- Li2NbF6 [P-31m], (11-20) surface, 9.9 Å film: DFT-LDA (remark: doubtful: it includes the strain energy of another functional's geometry) specific surface energy 1.2 J m⁻²
- Ti₆SnSb₂(10-10) slab [No. 189], film 18.6 angstroms in thickness: r²SCAN+SOC (remark: doubtful: it includes the strain energy of another functional's geometry) specific surface energy 1.6 J m⁻²
- CrIr₅(110) slab [No. 38], film 3.4 angstroms in thickness: GGA-PBEsol specific surface energy 3.3 J m⁻²
- ScIn4N5 [I4/m], (100) surface, 3.6 Å film: r²SCAN specific surface energy 1.3 J m⁻²
- Sr2SiO4 [Fddd], (001) surface, 16.1 Å film: r²SCAN+D4 (remark: doubtful: it includes the strain energy of another functional's geometry) specific surface energy 0.9 J m⁻²
- YNb₂Ru₃(110) slab [No. 123], film 4.4 angstroms in thickness: r²SCAN specific surface energy 1.9 J m⁻²
- In₅P₃As₂(100) slab [No. 5], film 18.8 angstroms in thickness: optB86b-vdW (remark: doubtful: it includes the strain energy of another functional's geometry) specific surface energy 0.9 J m⁻²
- Pt₂PdNi₄(11-20) slab [No. 160], film 4.0 angstroms in thickness: PET-OMat-S (machine-learned potential) specific surface energy 2.0 J m⁻²
- MoCu(110) slab [No. 123], film 9.1 angstroms in thickness: PET-OMAD-S (machine-learned potential) specific surface energy 2.5 J m⁻²
- NiZn13 [C2/m], (110) surface, 12.0 Å film: HSE (remark: doubtful: it includes the strain energy of another functional's geometry) specific surface energy 0.9 J m⁻²
- In₈Al(100) slab [No. 139], film 5.1 angstroms in thickness: HSE (remark: doubtful: it includes the strain energy of another functional's geometry) specific surface energy 0.5 J m⁻²
- Fe₅Pt(11-20) slab [No. 166], film 5.8 angstroms in thickness: MACE-MPA-0 (machine-learned potential) (remark: not the ground state) specific surface energy 1.3 J m⁻²
- YbHgSn(11-20) slab [No. 186], film 4.8 angstroms in thickness: GGA-PBEsol specific surface energy 0.9 J m⁻²
- YScRhPt(110) slab [No. 99], film 4.7 angstroms in thickness: r²SCAN specific surface energy 1.3 J m⁻²
- Sr2Ag2Ge [C2/c], (010) surface, 6.0 Å film: SOGGA (remark: doubtful: it includes the strain energy of another functional's geometry) specific surface energy 0.8 J m⁻²
- Nb3Rh7 [C2/m], (100) surface, 20.6 Å film: HSE (remark: doubtful: it includes the strain energy of another functional's geometry) specific surface energy 2.5 J m⁻²
- LiAlTe2 [I-42d], (110) surface, 6.7 Å film: HISS (remark: doubtful: it includes the strain energy of another functional's geometry) specific surface energy 0.4 J m⁻²
- Ag₅Cu₃(100) slab [No. 12], film 13.5 angstroms in thickness: GGA-PBEsol specific surface energy 1.4 J m⁻²
- InAl₃As₂Sb₂(11-20) slab [No. 160], film 8.5 angstroms in thickness: DFT-LDA (remark: doubtful: it includes the strain energy of another functional's geometry) specific surface energy 0.7 J m⁻²
- Nb₃WMo₆(010) slab [No. 11], film 8.9 angstroms in thickness: PET-OMAD-S (machine-learned potential) specific surface energy 2.9 J m⁻²
- MgSc2O [R3m], (11-20) surface, 4.8 Å film: HSE (remark: doubtful: it includes the strain energy of another functional's geometry) specific surface energy 1.2 J m⁻²
- PtNi₂CuAl₄(110) slab [No. 99], film 6.2 angstroms in thickness: GGA-PBEsol specific surface energy 1.5 J m⁻²
- LaRhGe₂(001) slab [No. 63], film 4.3 angstroms in thickness: GGA-PBEsol specific surface energy 1.3 J m⁻²
- TiPtPdAu(100) slab [No. 119], film 7.9 angstroms in thickness: PET-OMat-S (machine-learned potential) specific surface energy 1.8 J m⁻²
- ScAlGe [Cmcm], (100) surface, 9.8 Å film: PET-OMat-S (machine-learned potential) specific surface energy 1.2 J m⁻²
- ZrIrCoZn(110) slab [No. 216], film 10.8 angstroms in thickness: GGA-PBEsol specific surface energy 2.1 J m⁻²
- V₃W₃Mo₂(100) slab [No. 71], film 7.7 angstroms in thickness: PET-OMAD-S (machine-learned potential) specific surface energy 3.6 J m⁻²
- BaAlSiF(101) slab [No. 129], film 11.5 angstroms in thickness: r²SCAN specific surface energy 0.7 J m⁻²
- Sc₅Si₂Te₂(110) slab [No. 64], film 12.9 angstroms in thickness: HSE (remark: doubtful: it includes the strain energy of another functional's geometry) specific surface energy 1.3 J m⁻²
- ZrNi₂Si(10-10) slab [No. 194], film 6.8 angstroms in thickness: MACE-MPA-0 (machine-learned potential) specific surface energy 2.4 J m⁻²
- Ca₂Ir₂Al₃(001) slab [No. 12], film 12.8 angstroms in thickness: N12 (remark: doubtful: it includes the strain energy of another functional's geometry) specific surface energy 1.5 J m⁻²
- Pt₂Cu₃Al₂(11-20) slab [No. 160], film 5.5 angstroms in thickness: HSE (remark: doubtful: it includes the strain energy of another functional's geometry) specific surface energy 1.5 J m⁻²